DFT results

Ni2AgIn (P-6m2), mercury replacing silver (HgAg) (site 2 of 3), 1 in 9 by PBEsol → density of states within about 0.4 eV of the Fermi energy 0.944 states/eV per atom
Ca4MgIn3 (R-3m) by HSE12s → density of states within about 0.4 eV of the Fermi energy 0.409 states/eV per atom
PtBi2 (P-3m1) by WC → density of states within about 0.4 eV of the Fermi energy 0.575 states/eV per atom
NbMoSn2S8 (Pmm2), titanium replacing tin (TiSn) (site 2 of 2), 1 in 4 by HSE06 → density of states within about 0.4 eV of the Fermi energy 0.286 states/eV per atom
Pt2AgTe3 (P-3m1), neutral Te vacancy, 36-atom cell by EV93 (remark: doubtful: the average over energy may be far from the value at the Fermi level itself, and can even change the other way) → density of states within about 0.4 eV of the Fermi energy 0.266 states/eV per atom
Ta8W (I4/mmm), neutral O interstitial, 27-atom cell by r2SCAN → density of states within about 0.4 eV of the Fermi energy 0.955 states/eV per atom
Ti3Bi (C2/c), hafnium replacing titanium (HfTi) (10-fold site), 1 in 24 by r²SCAN+SOC → density of states within about 0.4 eV of the Fermi energy 0.993 states/eV per atom
NaPd3Ge2 (Imma) by r2SCAN → density of states within about 0.4 eV of the Fermi energy 0.240 states/eV per atom